First-principles data

In5P2AsSb2 (Cm), (010) surface, 6.5 Å film; PBE+D3(BJ); IP 4.8 eV
monoclinic ordered Al₁.₅Ga₀.₅O₃ (Cm); SevenNet-0 (machine-learned potential); E_form -2.7 eV atom⁻¹